DFT results

Compound, Space group, System, Functional, Remark, Surface energy [J/m²]
Pd9Si2, Pnma, (100) surface, DFT (r2SCAN), -, 1.47
Rb2B2Se7, C2/c, (31-3) surface, DFT (r2SCAN), -, 0.19
Ba₃Lu₂O₆, "I4/mmm, No. 139", (102)-oriented surface, DFT (r2SCAN), -, 0.81
SrIn2O4, Pnma, (100) surface, DFT (r2SCAN), -, 1.19
Mn2NbS6, C2/m, (20-1) surface, DFT (r2SCAN), -, 0.04
Lu₂ZrO₅, "C2/c, No. 15", (112̄)-oriented surface, DFT (r2SCAN), -, 1.23
Ba₃PdCd₃, "C2/m, No. 12", (101̄)-oriented surface, DFT (r2SCAN), -, 0.45
Ti8Ru7Al15, Imm2, (010) surface, DFT (r2SCAN), -, 2.12
Rb5YO4, Pmmn, (011) surface, DFT (r2SCAN), -, 0.29
Cu2Nb8O21, C2/m, (010) surface, DFT (r2SCAN), -, 0.78
MoPt2-type VPt₂, -, (015)-oriented surface, DFT (r2SCAN), -, 2.20
ordered Mg₀.₂₅Cd₀.₅Zn₀.₂₅Se, "I4̄, No. 82", (102)-oriented surface, r2SCAN+rVV10, -, 0.53
ZrTa11Si24, C2, (21-1) surface, DFT (r2SCAN), -, 2.08
V₄Al₅, "C2/m, No. 12", (201̄)-oriented surface, DFT (r2SCAN), -, 1.83
Ti3TaAl2C2, P3m1, (0001) surface, r2SCAN+rVV10, -, 2.36
Ti3Ir3Al2, R3m, (0001) surface, DFT (PBEsol), -, 1.93
C15 ZrFe₂, "Fd3̄m, No. 227", (311)-oriented surface, DFT (r2SCAN), -, 2.39
In₃₁NbTe₁₆Se₃₂, "Cm, No. 8", (201̄)-oriented surface, r2SCAN+rVV10, -, 0.47
Nb5Ga4, P63/mcm, (10-11) surface, DFT (r2SCAN), -, 2.15
AgIn₈(PF₆)₇F₆, "P1, No. 1", (011̄)-oriented surface, DFT (r2SCAN), -, 0.12
Ba₂Sn₃O₈, "C2/m, No. 12", (221̄)-oriented surface, DFT (r2SCAN), -, 0.87
Hf₃Al, "P6₃/mmc, No. 194", (303̄1)-oriented surface, DFT (r2SCAN), -, 2.04
Cr₅Si₃, "I4/mcm, No. 140", (110)-oriented surface, DFT (r2SCAN), -, 1.75
Y₄O₄S₃, "Amm2, No. 38", (100)-oriented surface, DFT (r2SCAN), -, 1.07
Ni₈GaAs₂, "Immm, No. 71", "(011)-oriented surface, non-spin-polarized", DFT (PBEsol), -, 1.76
ZrNbSn, I4/mmm, (001) surface, DFT (PBEsol), -, 1.37
CsCl-type TlI, -, (110)-oriented surface, r2SCAN+rVV10, -, 0.25
Ba₂Sc₂O₅, "Ima2, No. 46", (110)-oriented surface, DFT (r2SCAN), may be polar, 1.57
Ti₁₁B₂₄As, "R3̄m, No. 166", (101̄1)-oriented surface, DFT (r2SCAN), -, 2.58
pyrochlore iridate Y₂Ir₂O₇, -, (331)-oriented surface, r2SCAN+rVV10, -, 1.96
SrGd₂O₄, "Pnma, No. 62", (302)-oriented surface, r2SCAN+rVV10, -, 1.31
SrMg₂Sb₂, "P3̄m1, No. 164", (202̄1)-oriented surface, DFT (r2SCAN), -, 0.59